Calculated properties

The reaction O-H* + SiMe3(NMe2) → O-SiMe3* + HNMe2 (first ligand exchange) on OH- and H-covered GaAs(110), each outermost Ga bearing one OH and each outermost As one H (1.35 nm² cell) was studied in ωB97M-V//r2SCAN+rVV10 (remark: not checked against measurements), where its precursor-state adsorption energy before reaction (negative = bound) equals -0.73 eV, its ΔE<sub>rxn</sub> from the separated reactants to the separated products equals -1.02 eV, its reaction energy excluding product desorption (separated reactants to adsorbed products) equals -1.48 eV and its desorption energy E<sub>des</sub> (gaseous product) equals 0.46 eV. the Rb–La pair (neutral atoms, isolated) (lowest electronic state found, relative to the separate atoms) was studied in scalar-relativistic r2SCAN (remark: not checked against measurements), where its interaction energy at a separation of 0.35 Å equals 8101.3 eV, its interaction energy at a separation of 0.4 Å equals 5534.6 eV, its interaction energy at a separation of 0.45 Å equals 3943.8 eV, its interaction energy at a separation of 0.5 Å equals 2915.7 eV, its interaction energy at a separation of 0.6 Å equals 1691.1 eV and its interaction energy at a separation of 0.7 Å equals 995.3 eV.